Computed values

## Ti4VCN4 (I4/mmm)
DFT-r2SCAN results
ρ_calc: 5.47 g/cm^3
cohesive energy per atom: 6.67 eV/atom
total DOS at the Fermi energy: 0.342 per eV per atom

## Bi3Sb6Te (R3m)
r²SCAN+rVV10 results
ρ_calc: 7.72 g/cm^3
formation energy with respect to competing phases: 93 meV/atom
cohesive energy per atom: 2.65 eV/atom
total DOS at the Fermi energy: 0.52 per eV per atom

## Na2CuAs (Cmcm)
DFT-r2SCAN results
ρ_calc: 3.70 g/cm^3
formation energy with respect to competing phases: -30 meV/atom
cohesive energy per atom: 2.70 eV/atom

## chromium ruthenium boride Cr2RuB12 (Pnnm)
DFT-r2SCAN results
ρ_calc: 4.86 g/cm^3
formation energy with respect to competing phases: 42 meV/atom
cohesive energy per atom: 6.04 eV/atom
total DOS at the Fermi energy: 0.13 per eV per atom

## V6SiAs (Pm-3)
r²SCAN+rVV10 results
ρ_calc: 6.61 g/cm^3
cohesive energy per atom: 5.21 eV/atom
total DOS at the Fermi energy: 1.111 per eV per atom

## Sn3TeSe2 (Pnma)
r²SCAN+rVV10 results
ρ_calc: 6.12 g/cm^3
formation energy with respect to competing phases: 17 meV/atom

## molybdenum oxide MoO3 (R3)
DFT-r2SCAN results
ρ_calc: 4.43 g/cm^3
formation energy with respect to competing phases: 6 meV/atom
cohesive energy per atom: 5.60 eV/atom
experiment: MoO3 (Pnma): density = 4.7 g/cm³ (given as relative density); MoO3 (orthorhombic, Pnma): cohesive energy = 2136 kJ/mol (atomization energy at 0 K)

## Ba2InTaS6 (P21/c)
DFT-r2SCAN results
ρ_calc: 5.17 g/cm^3
formation energy with respect to competing phases: 82 meV/atom
cohesive energy per atom: 4.78 eV/atom

## AgBi5Te2 (R3m)
r²SCAN+rVV10 results
ρ_calc: 8.53 g/cm^3
formation energy with respect to competing phases: 50 meV/atom
cohesive energy per atom: 2.68 eV/atom

## SrAgCuSiTe4 (P31)
DFT-r2SCAN results
ρ_calc: 5.35 g/cm^3
formation energy with respect to competing phases: 43 meV/atom
cohesive energy per atom: 3.35 eV/atom

## thallium barium gallium telluride TlBaGaTe5 (I4/mcm)
r²SCAN+rVV10 results
ρ_calc: 6.52 g/cm^3
formation energy with respect to competing phases: 27 meV/atom
cohesive energy per atom: 3.25 eV/atom

## TiV2O7 (C2)
r²SCAN+U results
ρ_calc: 3.64 g/cm^3
formation energy with respect to competing phases: 70 meV/atom

## LaSbTe (P4/nmm)
r²SCAN+rVV10 results
ρ_calc: 6.92 g/cm^3
formation energy with respect to competing phases: -91 meV/atom
cohesive energy per atom: 4.67 eV/atom
total DOS at the Fermi energy: 0.23 per eV per atom

## molybdenum hydride MoH2 (Fm-3m)
DFT-r2SCAN results
ρ_calc: 7.67 g/cm^3
formation energy with respect to competing phases: 74 meV/atom
cohesive energy per atom: 3.35 eV/atom
total DOS at the Fermi energy: 0.38 per eV per atom

## cubic TiP2O7 (Pa-3)
DFT-r2SCAN results
ρ_calc: 2.73 g/cm^3
formation energy with respect to competing phases: 26 meV/atom
cohesive energy per atom: 5.80 eV/atom
experiment: TiP2O7 (cubic, Pa-3): density = 3.106 g/cm³ (x-ray data)

## SbTeI (Pnma)
optB86b-vdW results
ρ_calc: 5.91 g/cm^3
formation energy with respect to competing phases: 9 meV/atom
experiment: density = 5.96 g/cm³ (298 K, X-ray)